According to HSE06, F substituting for N in Si-N-O glass (40 at.% N and 20 at.% O, balance Si) (remark: this method missed its lab check in oxides; a learned potential made the glass; often inside a band) has a 1σ site-to-site variation in the vertical trap level above EV, charge state change +1 to +2 of 0.67 eV.

At the HSE06 level, N vacancy in amorphous Hf2Si2O5N2 (remark: this method missed its lab check in oxides; a learned potential made the glass; only 2 of 6 sites gave a value) shows a 1σ site-to-site variation in the vertical trap level above EV, charge state change 0 to -1 of 0.06 eV.

At the HSE06 level, Cu substituting for Al in O-Al-Hf glass (25 at.% Al and 12.5 at.% Hf, balance O) (remark: this method missed its lab check; a learned potential made the glass; only 3 of 6 sites gave a value) shows a 1σ site-to-site variation in the vertical trap level above EV, charge state change +1 to 0 of 1.00 eV.

At the HSE06 level, Co on Nb's site in amorphous Nb2O5 (remark: this method missed its lab check; a learned potential made the glass; only 2 of 6 sites gave a value) shows a 1σ site-to-site variation in the vertical trap level above EV, charge state change -2 to -1 of 0.36 eV and a 1σ site-to-site variation in the vertical trap level above EV, charge state change -4 to -3 of 0.23 eV.

At the HSE06 level, N substituting for O in O-In glass (40 at.% In, balance O) (remark: this method missed its lab check; a learned potential made the glass) shows a 1σ site-to-site variation in the vertical trap level above EV, charge state change 0 to +1 of 0.21 eV and a 1σ site-to-site variation in the vertical trap level above EV, charge state change -1 to 0 of 0.22 eV.

At the HSE06 level, the C interstitial in O-Te glass (33.3 at.% Te, balance O) (remark: this method missed its lab check; a learned potential made the glass; only 2 of 6 sites gave a value) shows a 1σ site-to-site variation in the vertical trap level above EV, charge state change 0 to +1 of 0.03 eV.

At the HSE06 level, Cr on Zr's site in amorphous ZrO2 (remark: this method missed its lab check; a learned potential made the glass) shows a 1σ site-to-site variation in the vertical trap level above EV, charge state change 0 to +1 of 0.16 eV, a 1σ site-to-site variation in the vertical trap level above EV, charge state change 0 to -1 of 0.37 eV, a 1σ site-to-site variation in the vertical trap level above EV, charge state change -1 to 0 of 0.16 eV, a 1σ site-to-site variation in the vertical trap level above EV, charge state change -1 to -2 of 0.17 eV and a 1σ site-to-site variation in the vertical trap level above EV, charge state change -2 to -1 of 0.51 eV.

At the HSE06 level, Ru on Al's site in amorphous AlN (remark: this method missed its lab check in oxides; a learned potential made the glass; only 2 of 6 sites gave a value) shows a 1σ site-to-site variation in the vertical trap level above EV, charge state change +2 to +3 of 0.14 eV.

According to HSE06, the Pt interstitial in O-Ti glass (33.3 at.% Ti, balance O) (remark: this method missed its lab check; a learned potential made the glass; only 2 of 6 sites gave a value) has a 1σ site-to-site variation in the vertical trap level above EV, charge state change +4 to +3 of 0.63 eV.

According to HSE06, interstitial Au in amorphous LaAlO3 (remark: this method missed its lab check; a learned potential made the glass; only 2 of 6 sites gave a value) has a 1σ site-to-site variation in the vertical trap level above EV, charge state change +1 to 0 of 0.31 eV.

At the HSE06 level, the Al interstitial in O-Sr-Ti glass (20 at.% Sr and 20 at.% Ti, balance O) (remark: this method missed its lab check; a learned potential made the glass; only 3 of 6 sites gave a value) shows a 1σ site-to-site variation in the vertical trap level above EV, charge state change +2 to +3 of 0.53 eV.

At the HSE06 level, interstitial C in amorphous Si3N4 (remark: this method missed its lab check in oxides; a learned potential made the glass; only 2 of 6 sites gave a value) shows a 1σ site-to-site variation in the vertical trap level above EV, charge state change -3 to -2 of 0.29 eV.

At the HSE06 level, the Ag interstitial in O-Ta glass (28.6 at.% Ta, balance O) (remark: this method missed its lab check; a learned potential made the glass; only 2 of 6 sites gave a value) shows a 1σ site-to-site variation in the vertical trap level above EV, charge state change 0 to +1 of 0.09 eV, a 1σ site-to-site variation in the vertical trap level above EV, charge state change 0 to -1 of 0.28 eV and a 1σ site-to-site variation in the vertical trap level above EV, charge state change -1 to 0 of 0.69 eV.

At the HSE06 level, Co on Hf's site in amorphous HfO2 (remark: this method missed its lab check; a learned potential made the glass) shows a 1σ site-to-site variation in the vertical trap level above EV, charge state change -1 to -2 of 0.48 eV, a 1σ site-to-site variation in the vertical trap level above EV, charge state change -2 to -1 of 0.44 eV and a 1σ site-to-site variation in the vertical trap level above EV, charge state change -3 to -2 of 0.25 eV.